Compound  Space group  Theory  Result  experimental value
disodium peroxide  P$\bar{6}$2m  HSE06  calculated electronic band gap 4.0 eV  -
CsYSe$_{2}$  P6$_{3}$/mmc  GGA-PBE  V/N 33 Å³ per atom  -
AgBa$_{2}$O$_{2}$Cl  R$\bar{3}$m  GGA-PBE  calculated electronic band gap 2.8 eV  -
CdNpF6  Fm-3m  r²SCAN  total magnetic moment per atom 0.0 μB per atom  -
Cs$_{2}$TlRhF$_{6}$  Fm$\bar{3}$m  r²SCAN  total magnetic moment per atom 0.0 μB per atom  -
K$_{2}$OsNbO$_{6}$  P4/mmm  r²SCAN  formation enthalpy -2.1 eV/atom  -
LiNiPtGe  Pmmm  r²SCAN  shear modulus μ 73 GPa; Young's modulus 188 GPa  -
Gd$_{3}$ZnAl  P4$_{2}$nm  GGA-PBE  total magnetic moment per atom 4.7 μB per atom  -
SrFe$_{2}$N$_{3}$  Cmc2$_{1}$  r²SCAN  maximum atomic magnetic moment μ$_{max}$ 2.64 μB; magnetization 0.00 T; magnitude of the spin polarization at the Fermi level 0.0 %; magnetic energy difference ΔE = E$_{other}$ − E$_{FM}$ (lowest-energy other order) -356 meV per magnetic atom  -
Ti$_{2}$GeC MAX phase  -  r²SCAN  bulk modulus B 167 GPa  bulk modulus 211 GPa (MAX phase)
Rb$_{2}$Pd$_{3}$Te$_{4}$  R$\bar{3}$m  r²SCAN  V/N 34 Å³ per atom  -
Ta$_{4}$VB$_{4}$  Immm  GGA-PBE  formation enthalpy -0.7 eV/atom  -
La3UGe8  P-4m2  GGA-PBE  ρ 7.25 g/cc; decomposition energy (negative if stable) 113 meV atom⁻¹; atomization energy per atom 4.58 eV/atom; total density of states (TDOS) at E$_{F}$ 0.78 per eV per atom  -
Tl$_{2}$MnFeS$_{4}$  C2  r²SCAN  ρ 5.40 g/cc; decomposition energy (negative if stable) 36 meV atom⁻¹; atomization energy per atom 3.61 eV/atom  -
CaNiSn  P4/nmm  r²SCAN  formation enthalpy -0.5 eV/atom  -
Hf2PoBr6  C2/m  r2SCAN+rVV10  total magnetic moment per atom 0.0 μB per atom  -